Simulation summary

HfO4Sn (Cmmm) (at 5 GPa) was studied in r2SCAN (remark: without LO-TO splitting), where its highest zone-center phonon equals 812 cm-1.

Cl2ILi (P63/mmc) was studied in PBEsol+D4 (remark: without LO-TO splitting), where its highest zone-center phonon equals 305 cm-1.